Simulation summary

CaVO2 in R-3m, #166 by r2SCAN+U -> energy above hull 26 meV/atom, density 4.40 g/cm³